DFT results

β-Si₃N₄(0001) with 6.0 × 10¹⁴ cm⁻² OH and 6.0 × 10¹⁴ cm⁻² NH, reaction N-H* + Hf(NO3)4 → N-Hf(NO3)3* + HNO3, 1.50 nm² periodic slab model; rev-vdW-DF2//r²SCAN+rVV10 (remark: not checked against measurements; other bonds change too; the slab has a lower form); ΔE_rxn (separated reactants → adsorbed products) 0.18 eV; ΔE_rxn (separated reactants → separated products) 0.72 eV; reaction energy for desorption of the gaseous product 0.54 eV
COOH* → CO* + OH* on Rh(211); harmonic transition-state theory on r²SCAN+rVV10//rev-vdW-DF2 (remark: the same calculation in rev-vdW-DF2 missed its lab check on barriers; the slab's lower magnetic state isn't used); log10(kf/s⁻¹) at 200 °C 8.1; log10(kf/s⁻¹) at 300 °C 9.1; log10(kf/s⁻¹) at 400 °C 9.8; log10 of the reverse rate constant in s⁻¹ at 300 °C, per site at unit coverages -1.2
c-Si, scandium interstitial defect (Scᵢ), charge +1, spin 1, about C3v symmetry, nucleus: Si with 4 Si at 2.35 to 2.36 Å, 5.97 Å from the atom with the most spin, mean of 3 alike; DD-PBE0 on HSE06 geometries (remark: the ground state is unsure); net spin within the atom's Voronoi cell 0.006 electrons
monoclinic ZrO₂ in P2₁/c, tantalum interstitial defect (Taᵢ), chemical potentials referenced to the elemental phases; DFT-HSE06 (remark: a lower state may be missing; a hybrid suits this metal reservoir poorly; not checked against measurements); E_form (EF at midgap) 1.00 eV; most stable charge state with the Fermi level at midgap 4 e; formation energy at the VBM for charge state +4 -9.54 eV; formation energy at the VBM for charge state +3 -6.30 eV; formation energy at the VBM for charge state +2 -3.02 eV; formation energy at the VBM for charge state +1 1.06 eV
gas-phase dissociative ionization e⁻ + iPr-amd → (CH3)2CHNCNCH(CH3)2⁺ + CH3 + 2 e⁻, parent molecule: the neutral radical of the N,N'-diisopropylacetamidinato ligand; ωB97M-V//ωB97X-D3(BJ) (remark: not checked against measurements); thermochemical threshold at 0 K 9.41 eV
Pd at the (101̄2)[12̄10] symmetric tilt grain boundary of hcp Ru, most stable solute configuration, Γ = 1/0.69 atoms/nm²; DFT-r2SCAN; nearest Ru neighbor distance of the Pd solute 2.59 Å; QTAIM charge of the Pd solute -0.25 e; Voronoi volume VV of solute Pd 15.2 Å³
gaseous ZrI2, name: zirconium diiodide; ωB97X-D3(BJ); Hirshfeld charge on Zr 0.37 e; Hirshfeld charge per I atom -0.18 e; Hirshfeld spin population ρ_spin(Zr) 1.93; Hirshfeld Nα − Nβ for each I atom 0.04
van der Waals stack of 8 MoS₂ monolayers in AbA BcB CaC AbA BcB CaC AbA BcB registry, stacking notation starts at the bottom, capitals mark anions; optB86b-vdW (remark: not checked against measurements); interlayer gap d between layers 7 and 8 from the bottom, measured between facing atomic planes 3.036 Å
one Al atom on free-standing monolayer 1H-WSe2 with two neighbouring empty Se columns, where it lands; r²SCAN+rVV10; net Bader charge of Al 1.09 e; atomic moment of aluminum by Hirshfeld analysis 0.59 μB; net magnetic moment (spin) 1 μB; r_min(Al–W) 2.64 Å
amorphous Al₂O₃ film surface with an areal OH density of 7.2/nm², reaction [C4H9O3P]H* + HfCl4 → [C4H9O3P]HfCl3* + HCl at a full inhibitor layer of butylphosphonic acid (bound by BuPO3H2 + OH* → PC4H10O3* + H2O; 5.4 per nm²), 1.11 nm² periodic slab model; ωB97M-V//r²SCAN+rVV10 (remark: not checked against measurements; a product has no bond to the surface, and might desorb; one patch of a glass that a learned potential made; other bonds change too; the reference layer relaxed to a lower form; the slab has a lower form); ΔE_rxn (separated reactants → separated products) 0.25 eV
gas-phase reaction SnMe3(OSiMe3) → SnMe3 + OSiMe3; r²SCAN-D4//PBE0-D3(BJ) (remark: not checked against measurements); DH_298 (bond dissociation enthalpy) 398.4 kJ/mol
single Si vacancy at the mixed Hf/Si-terminated HfSi(001) surface (FeB type), unreconstructed surface, lowest-energy termination; RPBE + transition-state theory with r²SCAN vibrations (remark: the same calculation in r2SCAN missed its lab check on pure metals' adatoms; this ideal face wouldn't be stable in equilibrium); base-10 logarithm of the defect diffusion coefficient (cm²/s) parallel to [010] at 300 °C -19.4; log10(δD_s / cm³ s⁻¹) at 100 °C along [010], stoichiometric crystal -57.1; log10(δD_s / cm³ s⁻¹) at 300 °C along [010], stoichiometric crystal -40.2; log10(δD_s / cm³ s⁻¹) at 400 °C along [010], stoichiometric crystal -35.5
tetragonal Mo₂N in I4₁/amd, vacancy-mediated tungsten diffusion, substitutional on the Mo site, paired with V_Mo; DFT-r2SCAN (remark: not checked against measurements; the host's order may not be its lowest; the perfect host can distort, which makes this less sure; a lower path may be missing; activation energies built on it missed their lab check); activation energy for migration in the [100] direction 2.64 eV; highest transition-state energy among the impurity hops, referenced to the ground-state impurity–vacancy complex 2.35 eV
SiF₂ on the TiN(111) surface passivated by a complete layer of NH where the next N layer would be, undissociated, 1.08 molecules/nm²; vdW-DF2 (remark: an idealized termination); shortest bond from adsorbate Si to surface N 1.72 Å
bare amorphous HfO2, etch step *OH + *OH → *O + H2O(g) (H2O forming from OH and a neighbouring OH; once the site has reacted with 2 HBr), 1.19 nm² cell; RPBE//r²SCAN+rVV10 (remark: not checked against measurements; one patch of a glass that a learned potential made; the initial surface may have a lower form); Ea 1.27 eV; reverse activation energy from the adsorbed products 0.85 eV; Ea,overall (largest rise from any state to a later one, incl. desorption) 1.27 eV
gaseous S(OH); PBE0-D3(BJ); S-O bond length (central atom to ligand) 1.626 Å; intrinsic atomic orbital charge on the central S 0.21 e; Bader partial charge on the S centre 0.50 e
gas-phase dissociative ionization e⁻ + Si(NMe2)3(NEtMe) → Si(NMe2)2(NEtMe)⁺ + NMe2 + 2 e⁻; B2GP-PLYP-D3(BJ)//ωB97X-D3(BJ) (remark: not checked against measurements); thermochemical threshold at 0 K 8.98 eV
cleavage of the Ge–Ge bond in GeH₂F-GeH₃ (Ge cluster model) by F⁻ in aqueous solution, 3 additional explicit water molecules, 1 M etchant, direct pathway without adduct formation; ωB97M-V/SMD//B3LYP-D4 (remark: this method missed its lab check; ωB97M-V's barriers for Ge and SiGe are far above those from measured etch rates); gas-phase electronic contribution to ΔG‡ at 25 °C -20.4 kJ/mol; contribution of implicit solvation to the free energy of activation at 25 °C 86.3 kJ/mol; zero-point energy contribution to the Gibbs free energy of activation at 25 °C -0.1 kJ/mol; thermal correction to ΔH‡ at 25 °C (ZPE not included) -4.9 kJ/mol; entropic component of the activation free energy (−TΔS, 25 °C) 65.8 kJ/mol
pristine Cu(111), reaction [C6H6N]* + Hf(NO3)4 → NO3* + [C6H6N]Hf(NO3)3 at a full inhibitor layer of aniline (bound by aniline → C6H6N* + ½ H2; 5.4 per nm²), less one molecule per cell,, 1.48 nm² periodic slab model; r²SCAN+rVV10 (remark: not checked against measurements; a higher saddle may lie on the way; a surface atom is drawn up, over an unknown barrier; an unconfirmed saddle); saddle-point energy relative to the isolated reactants 2.25 eV; activation barrier from the adsorbed state 2.71 eV
H interstitial in low-density amorphous InGaZnO₄ (5.53 g/cm³); HSE06 (relaxed in HSE06) (remark: a learned potential made the glass; not checked against measurements; the RPA puts such levels lower in energy; some of its traps are shallow in r2SCAN, and may ionise in a larger cell); std. dev. over samples of the +1/-1 transition energy level, most stable site for each charge 0.13 eV
L12 Al₃Lu; r²SCAN with spin–orbit coupling (remark: not checked against measurements); SF, summed over both spins 23.0 Å⁻²; vF (Fermi-surface average) 10.4 ×10⁵ m/s; N(EF) 0.281 states/(eV atom)
α-MoSi₂ in I4/mmm, cadmium atom occupying a molybdenum lattice site (CdMo); DFT-PBEsol (remark: not checked against measurements); algebraically smallest eigenvalue of Pij, the elastic dipole tensor (positive if the crystal expands) 7.9 eV; median of the three elastic dipole tensor eigenvalues (positive when the crystal tends to expand) 14.0 eV; maximum eigenvalue of the elastic dipole tensor Pij (positive = expansive) 14.0 eV
orthorhombic NbNiGe in Pnma, structure optimized with r2SCAN, axes chosen so that c > a > b; DFT-PBEsol; Sharvin conductance per unit area through the (001) plane 0.358 ×10¹⁵ S/m²; Sharvin conductance per unit area through the (100) plane 0.492 ×10¹⁵ S/m²; Sharvin conductance per unit area through the (010) plane 0.304 ×10¹⁵ S/m²; Sharvin conductance per unit area through the (110) plane 0.349 ×10¹⁵ S/m²; Sharvin conductance per unit area through the (101) plane 0.447 ×10¹⁵ S/m²; Sharvin conductance per unit area through the (011) plane 0.332 ×10¹⁵ S/m²
amorphous indium gallium zinc oxide with an atomic ratio of In:Ga:Zn = 3:1:1, O atom (neighbours In at 2.09 Å (which has 5 O), In at 2.11 Å (6 O), In at 2.14 Å (6 O)), quenched sample no. 4, free of defects, convolved with a 1 eV broadening function, energies calibrated on the observed peak of ZnO; r²SCAN with half a core hole (remark: such values missed their lab check; a learned potential made the glass); photon energy at which the O K-edge absorption cross section first reaches 0.25 Mb 531.15 eV; O K-edge absorption centroid position in the 528–548 eV window 537.90 eV; position of the 1st of 2 absorption peaks at the O K edge 533.2 eV; position of the 2nd of 2 oxygen K-edge absorption peaks 537.7 eV